Simulation summary

Formula	Symmetry	Method	Remark	Result	measured
Mg2TiCrO6	P4/mmm	SevenNet-0 (machine-learned potential)	without LO-TO splitting	highest phonon wavenumber at q = 0 (without LO–TO splitting) 697 1/cm	-
rutile HfO2	P42/mnm	HSE06@PBE	-	calculated E_g^dir 5.821 eV	HfO2 (phase not stated): smallest direct gap 5.9 eV